DFT results

HfC in Fm-3m, Sb migration by the vacancy mechanism, on Hf's site, paired with a vacancy of Hf by PBEsol on r2SCAN geometries (remark: not checked against measurements; a lower path may be missing; activation energies built on it missed their lab check) → migration energy for three-dimensional diffusion 5.91 eV, highest saddle-point energy for solute jumps, relative to the most stable solute–vacancy pair 3.16 eV